With PBEsol+DMFT at 600 K, paramagnetic, we obtain for T-La2CuO4 (I4/mmm, #139) (kelvin: 600) a lasting local moment by DMFT of 0.8 μB and a largest instantaneous local moment along one axis by DMFT of 0.92 μB.
Calculations on Ca3Cu2O4Br2 (I4/mmm, #139) (double counting: following, kelvin: 600) with PBEsol+DMFT at 600 K, paramagnetic yield a lasting local moment by DMFT of 0.8 μB and a largest instantaneous local moment along one axis by DMFT of 0.91 μB.